compound  space group  system  functional  electronic DOS in a window of about ±0.2 eV centered on the Fermi energy [states/eV per atom]
rock-salt TiN  Fm-3m  (001) surface, 18.9 Å film  DFT-LDA  0.395